Computed values

Calculations on BaY2CuO5 (space group Pnma) with r2SCAN yield a root-mean-square displacement of Ba along one axis at 0 K of 0.037 angstrom, a root-mean-square displacement of Y along one axis at 0 K of 0.034 angstrom, a root-mean-square displacement of Cu along one axis at 0 K of 0.038 angstrom and a root-mean-square displacement of O along one axis at 0 K of 0.058 angstrom. With r2SCAN, we obtain for epsilon-Ni3N a root-mean-square displacement of Ni along one axis at 0 K of 0.041 angstrom and a root-mean-square displacement of N along one axis at 0 K of 0.051 angstrom. Calculations on cubic Ba2ScAsO6 (space group No. 225) with r2SCAN yield a root-mean-square displacement of Ba along one axis at 0 K of 0.033 angstrom, a root-mean-square displacement of Sc along one axis at 0 K of 0.041 angstrom, a root-mean-square displacement of As along one axis at 0 K of 0.031 angstrom and a root-mean-square displacement of O along one axis at 0 K of 0.055 angstrom. With r2SCAN+U, we obtain for rhombohedral MoSiP3O11 (space group No. 167) a root-mean-square displacement of Mo along one axis at 0 K of 0.033 angstrom, a root-mean-square displacement of Si along one axis at 0 K of 0.042 angstrom, a root-mean-square displacement of P along one axis at 0 K of 0.041 angstrom and a root-mean-square displacement of O along one axis at 0 K of 0.059 angstrom. With r2SCAN, we obtain for tetragonal HfZrO4 (space group No. 109) a root-mean-square displacement of Hf along one axis at 0 K of 0.028 angstrom, a root-mean-square displacement of Zr along one axis at 0 K of 0.033 angstrom and a root-mean-square displacement of O along one axis at 0 K of 0.055 angstrom. Calculations on orthorhombic SrLaCuTe2S (space group No. 63) with r2SCAN+rVV10 yield a root-mean-square displacement of Sr along one axis at 0 K of 0.047 angstrom, a root-mean-square displacement of La along one axis at 0 K of 0.037 angstrom, a root-mean-square displacement of Cu along one axis at 0 K of 0.065 angstrom, a root-mean-square displacement of Te along one axis at 0 K of 0.039 angstrom and a root-mean-square displacement of S along one axis at 0 K of 0.054 angstrom. With r2SCAN, we obtain for cubic Ho6Zn23 (space group No. 225) a root-mean-square displacement of Ho along one axis at 0 K of 0.034 angstrom and a root-mean-square displacement of Zn along one axis at 0 K of 0.046 angstrom. With r2SCAN+U, we obtain for trigonal Ba3Nb2VO9 (space group No. 164) a root-mean-square displacement of Ba along one axis at 0 K of 0.035 angstrom, a root-mean-square displacement of Nb along one axis at 0 K of 0.030 angstrom, a root-mean-square displacement of V along one axis at 0 K of 0.037 angstrom and a root-mean-square displacement of O along one axis at 0 K of 0.057 angstrom. Calculations on rhombohedral Tb(HCO2)3 (space group No. 160) with r2SCAN yield a root-mean-square displacement of Tb along one axis at 0 K of 0.032 angstrom, a root-mean-square displacement of H along one axis at 0 K of 0.146 angstrom, a root-mean-square displacement of C along one axis at 0 K of 0.061 angstrom and a root-mean-square displacement of O along one axis at 0 K of 0.064 angstrom. Calculations on Sr2CaPtO6 (space group P21/c) with r2SCAN yield a root-mean-square displacement of Sr along one axis at 0 K of 0.043 angstrom, a root-mean-square displacement of Ca along one axis at 0 K of 0.043 angstrom, a root-mean-square displacement of Pt along one axis at 0 K of 0.026 angstrom and a root-mean-square displacement of O along one axis at 0 K of 0.061 angstrom. Calculations on LiTiO(AsO4) (space group Pnma) with r2SCAN yield a root-mean-square displacement of Li along one axis at 0 K of 0.101 angstrom, a root-mean-square displacement of Ti along one axis at 0 K of 0.039 angstrom, a root-mean-square displacement of As along one axis at 0 K of 0.034 angstrom and a root-mean-square displacement of O along one axis at 0 K of 0.060 angstrom. Calculations on LiH2AsO4 (space group Pna21) with r2SCAN yield a root-mean-square displacement of Li along one axis at 0 K of 0.084 angstrom, a root-mean-square displacement of H along one axis at 0 K of 0.126 angstrom, a root-mean-square displacement of As along one axis at 0 K of 0.042 angstrom and a root-mean-square displacement of O along one axis at 0 K of 0.068 angstrom. Calculations on tetragonal BaSr3Bi2O (space group No. 107) with r2SCAN+rVV10 yield a root-mean-square displacement of Ba along one axis at 0 K of 0.042 angstrom, a root-mean-square displacement of Sr along one axis at 0 K of 0.044 angstrom, a root-mean-square displacement of Bi along one axis at 0 K of 0.036 angstrom and a root-mean-square displacement of O along one axis at 0 K of 0.065 angstrom. With r2SCAN, we obtain for Ruddlesden-Popper Ba2ZrO4 (space group No. 139) a root-mean-square displacement of Ba along one axis at 0 K of 0.037 angstrom, a root-mean-square displacement of Zr along one axis at 0 K of 0.032 angstrom and a root-mean-square displacement of O along one axis at 0 K of 0.066 angstrom. With r2SCAN, we obtain for cubic Sm3Cu3Sb4 (space group No. 220) a root-mean-square displacement of Sm along one axis at 0 K of 0.036 angstrom, a root-mean-square displacement of Cu along one axis at 0 K of 0.045 angstrom and a root-mean-square displacement of Sb along one axis at 0 K of 0.035 angstrom. Calculations on cubic Sn(SeO3)2 (space group No. 205) with r2SCAN yield a root-mean-square displacement of Sn along one axis at 0 K of 0.034 angstrom, a root-mean-square displacement of Se along one axis at 0 K of 0.041 angstrom and a root-mean-square displacement of O along one axis at 0 K of 0.066 angstrom.